Calculated properties

Within r2SCAN meta-GGA, L12 Pd3Au is found to have a lattice parameter a of 3.967 Å.

Within r2SCAN meta-GGA, Ge substituting for Sb (GeSb) (next to 4 Ga) in indium gallium antimonide (In2Ga3Sb5) (space group No. 44) (20% Ge doping) is found to have a lattice parameter a of 4.348 Å, a lattice parameter b of 22.14 Å, a c-axis lattice parameter of 6.206 Å, an average distance from the dopant site to its 4 nearest neighbors of 2.496 Å and a relative change in mean atomic volume of -4.609 %.

Fe substituting for Cu in θ-Al2Cu (space group I4/mcm) (1 in 8) was studied in GGA-PBEsol, where its lattice parameter a equals 5.997 Å, its c-axis lattice parameter equals 4.787 Å, its average distance from the dopant site to its 10 nearest neighbors equals 2.470 Å and its relative change in mean atomic volume equals -0.898 %.

Within GGA-PBEsol, In substituting for Mg (InMg) (next to 1 Se and 3 Te) in CdMg3SeTe3 (space group No. 25) (on 1 of 12 sublattice sites) is found to have a lattice parameter a of 4.497 Å, a lattice parameter b of 9.047 Å, a c-axis lattice parameter of 6.344 Å, an average distance from the dopant site to its 4 nearest neighbors of 2.883 Å and a relative change in mean atomic volume of 1.443 %.

Cu substituting for Ni (CuNi) in NiCo2SiGe (space group No. 187) (biaxially strained by +1.5% in the ordered crystal's own (0001) plane, 1 out of 6) was studied in GGA-PBE, where its lattice parameter a equals 3.846 Å, its c-axis lattice parameter equals 4.931 Å, its average distance from the dopant site to its 11 nearest neighbors equals 2.450 Å and its relative change in mean atomic volume equals -0.151 %.

Within GGA-PBEsol, manganese bismuth (MnBi) (space group No. 194) is found to have a lattice parameter a of 4.217 Å, a c-axis lattice parameter of 5.631 Å, a ρ_calc of 10.11 g/cm^3, a mean nearest-neighbour distance of 2.812 Å and a shortest interatomic distance of 2.812 Å. Experiment gives MnBi (P63/mmc) a = 4.285, c = 6.113 Å (low-temperature phase (LTP)) and a density of 9040 kg/m³ (NiAs type).

Within GGA-PBEsol, a substitutional B impurity (BC) in a sheet of carbon (C) (on 1 of 32 sublattice sites) is found to have a lattice parameter a of 2.472 Å, a thickness between the outermost atoms of 0.000 Å, an average distance from the dopant site to its 3 nearest neighbors of 1.491 Å and a per-atom area change ΔA/A0 of 1.029 %.

Ni6GaSi (space group P4/mmm) was studied in GGA-PBEsol, where its lattice parameter a equals 3.496 Å and its c-axis lattice parameter equals 6.986 Å.

Ni substituting for Ru (NiRu) (site 2 of 2) in intermetallic NbRu3 (space group No. 123) (biaxial ε∥ = -1.6% on (001), doping level 1/24) was studied in GGA-PBEsol, where its lattice parameter a equals 3.788 Å, its c-axis lattice parameter equals 3.903 Å, its average distance from the dopant site to its 12 nearest neighbors equals 2.687 Å and its relative change in mean atomic volume equals -0.401 %.

Within GGA-PBEsol, scheelite-type HfSiO4 (space group I41/a) is found to have a lattice parameter a of 4.720 Å, a c-axis lattice parameter of 10.41 Å, a ρ_calc of 7.749 g/cm^3, a mean nearest-neighbour distance of 1.736 Å and a mean separation ⟨d⟩ between silicon and its 4 closest neighbors of 1.658 Å. In the lab, it shows a = 4.719, c = 10.433 Å (scheelite type) and a density of 7.76 g/cm³ (scheelite type).

Within GGA-PBE, vanadium nickel silicide (VNiSi) (space group No. 189) (remark: not the ground state) is found to have a lattice parameter a of 5.969 Å and a c-axis lattice parameter of 3.590 Å.

Within GGA-PBEsol, Au substituting for Co (AuCo) (site 1 of 2) in intermetallic Co2NiAgAl4 (space group No. 47) (25% Au doping) is found to have a lattice parameter a of 3.076 Å, a lattice parameter b of 5.832 Å, a c-axis lattice parameter of 5.850 Å, an average distance from the dopant site to its 8 nearest neighbors of 2.599 Å and a relative change in mean atomic volume of 4.756 %.

Within r2SCAN meta-GGA, A15 Ta3Ge (space group No. 223) is found to have a lattice parameter a of 5.147 Å.

ZrSnS4 (space group P-3m1) was studied in PBE+D3(BJ), where its lattice parameter a equals 3.651 Å and its c-axis lattice parameter equals 23.02 Å.

Within r2SCAN meta-GGA, Co substituting for Fe (CoFe) in C16 Zr2Fe (on 1 of 8 sublattice sites) is found to have a lattice parameter a of 6.233 Å, a c-axis lattice parameter of 5.733 Å, an average distance from the dopant site to its 10 nearest neighbors of 2.738 Å and a relative change in mean atomic volume of 0.018 %.

S substituting for Te (STe) (site 1 of 3) in Pb6SeTe5 (space group No. 10) (on 1 of 10 sublattice sites) was studied in GGA-PBEsol, where its lattice parameter a equals 7.771 Å, its lattice parameter b equals 4.494 Å, its c-axis lattice parameter equals 10.98 Å, its average distance from the dopant site to its 6 nearest neighbors equals 3.075 Å and its relative change in mean atomic volume equals -1.466 %.